First-principles data

The (001) surface of V2Al3 in No. 213 (11.6 Å film) was studied in hybrid DFT (HSE06) (remark: doubtful: it includes the strain energy of another functional's geometry), where its surface energy equals 1.77 J/m².

Sb incorporated on the P sublattice in Ga3NP2 in No. 44 (1 in 10) was studied in DFT (r2SCAN), where its lattice constant a equals 3.666 Å, its lattice constant b equals 11.05 Å, its lattice constant c equals 5.133 Å, its mean distance from the doped site to its 4 nearest neighbours equals 2.532 Å and its change in volume per atom equals 2.594 %.

Sc3Al5Ir4Co2Ni2 in Pm was studied in SevenNet-0 (machine-learned potential) (remark: doubtful), where its energy of mixing from Sc4Ir2CoNi and Al4Ir2CoNi in the R-3m structure equals -38.85 meV/atom.

Within SOGGA, the (100) surface of Ni6SnSe2 in I4mm (3.6 Å film) is found to have a density of states within about 0.2 eV of the Fermi level of 1.213 states/eV per atom.

Within BLYP, the (100) surface of Ni2AuZn in I-4m2 (3.7 Å film) is found to have a work function of 4.16 eV.

Within DFT (r2SCAN), the (10-10) surface of Sc3Rh4Cu in R-3m (3.8 Å film) is found to have a surface energy of 1.98 J/m².

The (11-20) surface of PtNi3 in No. 166 (5.2 Å film) was studied in BEEF-vdW (remark: doubtful: it includes the strain energy of another functional's geometry), where its surface energy equals 1.98 J/m².

The (10-10) surface of CoPt5 in No. 189 (16.4 Å film) was studied in DFT (r2SCAN), where its surface energy equals 1.97 J/m².

Rh3Al4 in No. 166 was studied in DFT (PBEsol) (remark: without LO-TO splitting), where its highest zone-center phonon equals 351 cm⁻¹.

Cu4In4TeSe3S4 in No. 1 was studied in DFT (PBEsol), where its mean distance from Te to its 4 nearest neighbours equals 2.745 Å.

Within DFT (PBEsol), the (010) surface of BaS2 in C2/c (4.7 Å film) is found to have a surface energy of 0.45 J/m².

Within DFT (PBEsol), the neutral Mg vacancy (site 1 of 2) in Mg7TiH16 in No. 225 (24-atom cell) (remark: doubtful) is found to have a spin polarisation near the Fermi level of 32.49 %.